Simulation summary

CuCo3Pt2 (space group P2/m)
functional: EAM (force field)
remark: without LO-TO splitting
highest-frequency Γ mode without LO–TO splitting: 268 cm^-1